Calculated properties

| Crystal | Case | Theory | Remark | Thermodynamic energy threshold E_thr at 0 K [eV] |
|---|---|---|---|---|
| gas-phase dissociative ionization e⁻ + MnCp(CO)(PH3) → MnCp(CO) + PH3⁺ + 2 e⁻ | - | PBE0-D3(BJ)//ωB97X-D3(BJ) | not checked against measurements; a ground state's spin is unsure | 10.32 |
| gas-phase dissociative ionization of ScCl3(thf) forming THF⁺ and neutral ScCl3 plus 2 e⁻ | thf: tetrahydrofuran | ωB97M-V//ωB97X-D3(BJ) | not checked against measurements | 10.89 |
| gas-phase dissociative ionization e⁻ + HfCp(NH2)2 → HfCp(NH2) + NH2⁺ + 2 e⁻ | - | CCSD(T)//ωB97X-D3(BJ) | not checked against measurements | 15.50 |
| the gas-phase dissociative ionization e⁻ + TeMe(OtBu) → TeMe⁺ + OtBu + 2 e⁻ | - | B2GP-PLYP-D3(BJ)//ωB97X-D3(BJ) | not checked against measurements | 10.54 |
| gas-phase ion-pair formation e⁻ + SnEtCl3 → SnEtCl2⁺ + Cl⁻ + e⁻ | - | CCSD(T)//ωB97X-D3(BJ) | not checked against measurements | 7.91 |
| gas-phase ion-pair formation e⁻ + GaH(NMe2) → GaH⁻ + NMe2⁺ (rearranged) + e⁻ | - | CCSD(T)//ωB97X-D3(BJ) | not checked against measurements | 7.31 |
| gas-phase dissociative ionization e⁻ + Ru(CO)2(tBu-dad) → Ru(CO)(tBu-dad)⁺ (rearranged) + CO + 2 e⁻ | tBu-dad: 1,4-di-tert-butyl-1,4-diazabutadiene | PBE0-D3(BJ)//ωB97X-D3(BJ) | not checked against measurements; a ground state's spin is unsure | 8.02 |
| dissociative ionization channel e⁻ + Mn(SiH3)(CO)5 → Mn(SiH3)(CO)4⁺ + CO + 2e⁻ (gas phase, rearranged cation) | - | B2GP-PLYP-D3(BJ)//ωB97X-D3(BJ) | not checked against measurements | 10.64 |
| gas-phase ion-pair formation e⁻ + La(SiMe3)Cl2 → La(SiMe3)Cl⁺ (rearranged) + Cl⁻ + e⁻ | - | r²SCAN-D4//ωB97X-D3(BJ) | not checked against measurements | 6.99 |
| gas-phase dissociative electron attachment e⁻ + LaEt2(NH2) → LaEt(NH2) + C2H5⁻ | - | ωB97M-V//ωB97X-D3(BJ) | not checked against measurements | 2.90 |
| gas-phase dissociative ionization e⁻ + CoCp(C2Me2)(CO) → CoCp(C2Me2) + CO⁺ + 2 e⁻ | C2Me2: 2-butyne | PBE0-D3(BJ)//ωB97X-D3(BJ) | not checked against measurements; the double hybrid and the other functionals disagree; a ground state's spin is unsure | 14.78 |
| e⁻ + LaCl3(OC4H8) → [LaCl2(OC4H8)]⁺ + Cl⁻ + e⁻ in the gas phase | thf: tetrahydrofuran | B2GP-PLYP-D3(BJ)//ωB97X-D3(BJ) | not checked against measurements | 7.01 |
| gas-phase dissociative ionization e⁻ + GaMe2(SMe) → GaMe2 + SMe⁺ (rearranged) + 2 e⁻ | - | B2GP-PLYP-D3(BJ)//ωB97X-D3(BJ) | not checked against measurements | 11.50 |
| gas-phase dissociative electron attachment e⁻ + InMe2(nBu) → InMe(nBu) + CH3⁻ | - | CCSD(T)//ωB97X-D3(BJ) | not checked against measurements | 2.68 |
| gas-phase ion-pair formation e⁻ + Co(acac)(CO) → Co(acac)⁻ + CO⁺ + e⁻ | acac: acetylacetonato | ωB97M-V//ωB97X-D3(BJ) | not checked against measurements | 15.48 |
| the gas-phase dissociative electron attachment e⁻ + FeCpMe(CO)2 → FeMe(CO)2 + Cp⁻ | - | r²SCAN-D4//ωB97X-D3(BJ) | not checked against measurements; the double hybrid and the other functionals disagree; a ground state's spin is unsure | 2.28 |
| gas-phase ion-pair formation e⁻ + Cu(thd)2 → Cu(thd)⁺ + thd⁻ + e⁻ | thd: 2,2,6,6-tetramethyl-3,5-heptanedionato | r²SCAN-D4//ωB97X-D3(BJ) | not checked against measurements | 7.82 |
| gas-phase dissociative ionization e⁻ + MgCp(OSiMe3) → Mg(OSiMe3) + Cp⁺ + 2 e⁻ | - | r²SCAN-D4//ωB97X-D3(BJ) | not checked against measurements | 11.60 |
| the gas-phase dissociative ionization e⁻ + YCl2(NHtBu) → YCl2 + NHtBu⁺ (rearranged) + 2 e⁻ | - | B2GP-PLYP-D3(BJ)//ωB97X-D3(BJ) | not checked against measurements | 9.02 |
| gas-phase dissociative electron attachment e⁻ + Y(OEt)3 → Y(OEt)2⁻ + OEt | - | ωB97M-V//ωB97X-D3(BJ) | not checked against measurements; a structure keeps a stray imaginary mode | 3.92 |
| gas-phase dissociative electron attachment e⁻ + Co(EtCp)F → CoF⁻ + EtCp | - | B2GP-PLYP-D3(BJ)//ωB97X-D3(BJ) | not checked against measurements | 2.11 |
| gas-phase ion-pair formation e⁻ + Zr(OMe)4(NCMe) → Zr(OMe)4⁻ + MeCN⁺ + e⁻ | NCMe: acetonitrile | PBE0-D3(BJ)//ωB97X-D3(BJ) | not checked against measurements | 12.54 |
| the gas-phase dissociative electron attachment e⁻ + AsMe2(OiPr) → AsMe(OiPr)⁻ + CH3 | - | CCSD(T)//ωB97X-D3(BJ) | not checked against measurements | 1.88 |
| gas-phase dissociative ionization e⁻ + GaMe3(thf) → GaMe3 + THF⁺ + 2 e⁻ | thf: tetrahydrofuran | PBE0-D3(BJ)//ωB97X-D3(BJ) | not checked against measurements | 9.62 |
| gas-phase dissociative ionization e⁻ + Rh(iPr-amd)(C2H4) → Rh(C2H4) + iPr-amd⁺ (rearranged) + 2 e⁻ | iPr-amd: N,N'-diisopropylacetamidinato | ωB97M-V//ωB97X-D3(BJ) | not checked against measurements | 8.64 |
| gas-phase ion-pair formation e⁻ + MgCp(NHtBu) → Mg(NHtBu)⁺ (rearranged) + Cp⁻ + e⁻ | - | ωB97M-V//ωB97X-D3(BJ) | not checked against measurements | 8.39 |
| gas-phase ion-pair formation e⁻ + ScCl2(OSiMe3) → ScCl(OSiMe3)⁺ (rearranged) + Cl⁻ + e⁻ | - | r²SCAN-D4//ωB97X-D3(BJ) | not checked against measurements | 7.66 |
| the gas-phase dissociative electron attachment e⁻ + SiCl3(NHtBu) → SiCl3⁻ + NHtBu | - | CCSD(T)//ωB97X-D3(BJ) | not checked against measurements | 1.63 |
| gas-phase ion-pair formation e⁻ + HfBr(NMe2)2 → HfBr(NMe2)⁻ + NMe2⁺ (rearranged) + e⁻ | - | r²SCAN-D4//ωB97X-D3(BJ) | not checked against measurements | 9.30 |
| EI channel yielding rearranged [N(Si(CH3)3)2]⁺ and neutral AsCl2 from gas-phase AsCl2(N(Si(CH3)3)2), with 2 electrons outgoing | hmds: bis(trimethylsilyl)amido | PBE0-D3(BJ)//ωB97X-D3(BJ) | not checked against measurements | 8.74 |
| gas-phase dissociative electron attachment e⁻ + ZrPh(OMe)3 → ZrPh(OMe)2⁻ + OCH3 | - | r²SCAN-D4//ωB97X-D3(BJ) | not checked against measurements; a ground state's spin is unsure | 4.40 |
| gas-phase ion-pair formation e⁻ + P(NMe2)2 → P(NMe2)⁻ + NMe2⁺ (rearranged) + e⁻ | - | r²SCAN-D4//ωB97X-D3(BJ) | not checked against measurements | 7.94 |